1. oxygen interstitial at the coincident-site interface joining RuAl(110) to the N-terminated TiN(111) face, one solute atom per 1.64 nm², with TiN strained 1.7% and -1.2% to fit a 13:21 surface-cell match at 11.3° rotation: r²SCAN (remark: not checked against measurements; an idealized interface, with no sites tried inside the TiN; the host has moments that may be an artifact) free-surface segregation energy (interstitial, bulk RuAl reference, solute on the TiN fracture face, negative = binding) 0.17 eV